Simulation summary

monoclinic Se4TaV (space group P2/c, #13) by hybrid DFT (HSE06) → electron spin polarization in an energy window around E_F 75.96 %, maximum spin magnetic moment on a single atom 1.942 μB
tetragonal Ba2CoLiN (space group P4/mmm, #123), on the lattice of Ba2CoAgN by hybrid DFT (HSE06) → electron spin polarization in an energy window around E_F -15.76 %, maximum spin magnetic moment on a single atom 0.481 μB
tetragonal Cu4Ni5Rh (space group P4/mmm, #123) by SOGGA (remark: doubtful) → electron spin polarization in an energy window around E_F -14.17 %
tetragonal FeGa2MnNi4 (space group P4/mmm, #123), +2% uniaxial strain along [001] by AM05 → electron spin polarization in an energy window around E_F -52.74 %, maximum spin magnetic moment on a single atom 3.279 μB
rhombohedral Al2Co4FeMo (space group R-3m, #166) by DFT (r2SCAN) (remark: doubtful: two programs disagree under PBEsol) → electron spin polarization in an energy window around E_F 98.88 %
monoclinic FeHOSe (space group Pm, #6), -3% biaxial strain in the (010) plane by DFT (r2SCAN) (remark: doubtful) → electron spin polarization in an energy window around E_F 13.06 %
hexagonal CrPt6W (space group P-6m2, #187) by DFT (r2SCAN) → electron spin polarization in an energy window around E_F 22.73 %, VRH shear modulus G 88.54 GPa, Hill-averaged Young's modulus 239.3 GPa, elastic stiffness c11 424.9 GPa, elastic stiffness c12 188.3 GPa, elastic stiffness c13 198.2 GPa
tetragonal CoLa2Ru3Zn4 (space group P-4m2, #115) by HSE12s (remark: doubtful) → electron spin polarization in an energy window around E_F 13.73 %
trigonal Cu7Ni5 (space group P3m1, #156), +1.2% biaxial strain in the (0001) plane by DFT (r2SCAN) (remark: doubtful: the run may have ended in a false, metastable or unconverged electronic or spin state) → electron spin polarization in an energy window around E_F -37.90 %
trigonal Gd2InPd6 (space group P-3m1, #164), +1.5% uniaxial strain along [0001] by hybrid DFT (HSE06) → electron spin polarization in an energy window around E_F 2.54 %, maximum spin magnetic moment on a single atom 7.097 μB, energy relative to the unstrained structure 0.954 meV per atom, σ_uniaxial (tensile > 0) 1.028 GPa
Pd2Co3Pt2Ni (space group I-4m2), -0.75% biaxial strain in the (100) plane by hybrid DFT (HSE06) → electron spin polarization in an energy window around E_F -26.72 %, maximum spin magnetic moment on a single atom 2.540 μB
tetragonal Bi2Eu2OYb2 (space group I4/mmm, #139) by DFT (r2SCAN) (remark: 4f moments left out) → electron spin polarization in an energy window around E_F 98.30 %, maximum spin magnetic moment on a single atom 6.564 μB